{"compound": "Rh2NiInC", "space_group": "P4/mmm", "method": "HSE06 hybrid DFT", "calculated band gap [eV]": 0.0}